Calculated properties

Crystal	Symmetry	Case	Theory	Remark	Theoretical band gap [eV]	experiment
MgHg5SeTe5	No. 156	ε_[1-100] = -1.5%, uniaxial	LAK	-	0.00	-
Cs2CaSnO4	P1	-	HSE	-	3.65	-
NaFeCr2O8	No. 12	-	r²SCAN	doubtful: two programs disagree under PBEsol	1.10	-
W2RuCo5	Amm2	-3% uniaxial strain along [010]	r²SCAN	-	0.00	-
MgSnO3	P4mm	on the lattice of MgTiO3	HSE	-	3.26	MgSnO3 (phase not stated): optical gap 3.38 eV (film, direct allowed, spray-deposited from 1:1 Mg:Sn solution, annealed at 500 C, Tauc plot)
ScTa5	P-62m	at 1 GPa	HSE	-	0.00	-
HfAu2	I4/mmm	at 6 GPa	DFT-LDA	-	0.00	-
InMnGaF6	No. 149	-	TASK	-	4.70	-
Ag2O3	No. 43	-	HSE	-	1.72	-
Ti2NbMoSe8	No. 8	+1.5% biaxial strain in (100), no Poisson relaxation	HSE	-	0.00	-
AlNF	No. 12	-	DFT-LDA	-	0.16	-
CrPd5Cu2	No. 139	-	AM05	not the ground state	0.00	-
BaAu2Al2	No. 129	P = 2 GPa	DFT-LDA	-	0.00	-
Mn7Pb	No. 225	keeping the Mn7Ge lattice	GGA-PBEsol	doubtful	0.00	-
ordered Cs0.5K0.5Te0.5Se0.5	No. 156	-	HSE	-	1.55	-
Zr5NbC5	No. 12	ε_[001] = +0.75%, uniaxial	r2SCAN+D3(BJ)-ATM	-	0.00	-
ordered Cd0.6Zn0.4Se0.6Te0.4	No. 8	ε_[100] = -1.5%, uniaxial	evGW0@r2SCAN	-	1.61	-
HfIrAg	No. 63	keeping the HfIrCu lattice	r²SCAN	-	0.00	-
Tl2NbBr4I2	No. 139	-	r²SCAN	-	0.00	-
AlCu5	No. 10	keeping the NiCu5 lattice	TM	-	0.00	-
BaMg2P2O8	No. 147	-3% (0001) biaxial strain	HSE03	-	6.51	-
AuAg	No. 11	-	HSE	-	0.00	-
Ga2YB2N5	No. 160	-	WC	-	1.56	-
Zr4N4BrClI2	Fmm2	-	rev-vdW-DF2	-	1.35	-